First-principles data

At the r2SCAN with a full core hole level, an O atom (neighbours Zn at 1.93 Å (which has 4 O), Zn at 1.94 Å (4 O), Zn at 1.97 Å (4 O)) in amorphous In-Zn-O with In:Zn = 1:1 (quenched sample no. 1, free of defects, convolved with a 1 eV broadening function, energies calibrated on the observed peak of ZnO) (remark: not checked against measurements; a learned potential made the glass) shows an O K-edge absorption cross section at the 1st of 2 peaks of 1.12 Mb and an O K-edge XANES peak height (absolute cross section, 2nd of 2 peaks) of 0.53 Mb.